orthorhombic Sr3In11 (Immm, No. 71), r2SCAN-optimized geometry with lattice parameters a < b < c by PBEsol → Sharvin conductance per unit area through the (001) plane 0.349 ×10¹⁵ S/m², Sharvin conductance per unit area through the (100) plane 0.384 ×10¹⁵ S/m², Sharvin conductance per unit area through the (010) plane 0.330 ×10¹⁵ S/m², Sharvin conductance per unit area through the (110) plane 0.378 ×10¹⁵ S/m², Sharvin conductance per unit area through the (101) plane 0.379 ×10¹⁵ S/m², Sharvin conductance per unit area through the (011) plane 0.351 ×10¹⁵ S/m²